Computed values

r2SCAN+D3(BJ) run on PdHBr₆ (space group C2/m) finished: mean first-shell distance ⟨R⟩ for the Br site = 2.211 Å